{"compound": "SbS2", "space_group": "C2/m", "system": "sheet, 1 layer", "method": "HLE16", "ionization potential (IP) [eV]": 6.93}
{"compound": "AgCu2PSe4", "space_group": "I-42m", "system": "(100) surface, 11.4 Å film", "method": "LDA", "ionization potential (IP) [eV]": 5.37}
{"compound": "aluminum orthoniobate", "space_group": "P21212", "system": "(010) surface plane, 9.9 Å thick film", "method": "HSE06", "ionization potential (IP) [eV]": 7.65}
{"compound": "Hg2ZnSTe2", "space_group": "P3m1", "system": "(11-20) surface plane, 4.4 Å thick film", "method": "r²SCAN", "ionization potential (IP) [eV]": 5.55}
{"compound": "diantimony trisulfide", "space_group": "P-1", "system": "2D slab, 1 ML", "method": "MVS", "ionization potential (IP) [eV]": 5.97}
{"compound": "TeAsI", "space_group": "P21/m", "system": "2D slab, 4 ML", "method": "r²SCAN+D3(BJ)", "ionization potential (IP) [eV]": 5.54}
{"compound": "Ca2NH", "space_group": "R-3m", "system": "(11-20) surface, 10.6 Å film", "method": "HISS", "ionization potential (IP) [eV]": 3.46}
{"compound": "Mo2S2SeTe", "space_group": "C2/m", "system": "2D slab, 2 ML", "method": "r²SCAN+D3(BJ)", "ionization potential (IP) [eV]": 5.69}